Computed values

Compound; Space group; Case; Functional; Result
monoclinic AgCuIn2Se2S2; C2; (1,1) superlattice; GGA-PBE; "mean distance from Se to its 4 nearest neighbours 2.604 Å; mean distance from S to its 4 nearest neighbours 2.485 Å"
orthorhombic Cd2SeSO8; Amm2; (1,1) superlattice; GGA-PBE; mean distance from Se to its 4 nearest neighbours 1.676 Å
orthorhombic ordered Cd0.5Hg0.5Se0.25S0.25Te0.5; Pmm2; (2,2) superlattice; GGA-PBEsol; mean distance from Se to its 4 nearest neighbours 2.675 Å
monoclinic ordered Mg0.5Cd0.5Se0.5S0.5; Pc; (2,2) superlattice; GGA-PBEsol; "mean distance from Se to its 4 nearest neighbours 2.594 Å; mean distance from S to its 4 nearest neighbours 2.494 Å"
Zn2SeS; Cm; -; r²SCAN; mean distance from Se to its 4 nearest neighbours 2.435 Å